DFT results

RbVI₃ (P6₃/mmc) by MACE-MPA-0 (machine-learned potential) (remark: not the ground state) -> formation energy per atom -1.01 eV/atom
PbZn₃Se₂Te₂ (Amm2) by DFT-HSE06 (remark: doubtful: it includes the strain energy of another functional's geometry) -> formation energy per atom -0.58 eV/atom
VCo (Cmmm) by RPA@r²SCAN (remark: doubtful: it includes the strain energy of another functional's geometry) -> formation energy per atom -0.07 eV/atom
SnGe₂C (R3m) by vdW-DF-cx -> formation energy per atom 0.47 eV/atom
VZrSnSe6 (R3) by PET-MAD-S 1.6 (machine-learned potential) (remark: doubtful: it includes the strain energy of another functional's geometry) -> formation energy per atom -0.84 eV/atom
MgSn2S2Se (Immm) by PET-OMat-S (machine-learned potential) -> formation energy per atom -0.68 eV/atom
InAl₂P₂Sb (P3m1) by DFT-PBEsol -> formation energy per atom -0.24 eV/atom
RbNaO (F4̄3m) by DFT (LDA) -> formation energy per atom -1.14 eV/atom
LaCd (Cmcm) by LAK (remark: doubtful: it includes the strain energy of another functional's geometry) -> formation energy per atom -0.29 eV/atom
Ti2VMoN2 (Imm2) by MACE-MPA-0 (machine-learned potential) -> formation energy per atom -0.97 eV/atom
V₆Ga₂C (Immm) by DFT-HSE06 -> formation energy per atom -0.40 eV/atom
ThOsH₆ (R3̄m) by DFT-HSE06 -> formation energy per atom -0.49 eV/atom